| Crystal | Space group | Case | Theory | mh* (harmonic average over directions) [m₀] | E_strained − E_unstrained [meV/atom] | Axial stress under uniaxial loading (tensile positive) [GPa] |
|---|---|---|---|---|---|---|
| Ag2SiS3 | No. 14 | +1% [010] uniaxial strain | GGA-PBEsol | 1.730 | 0.272 | 0.414 |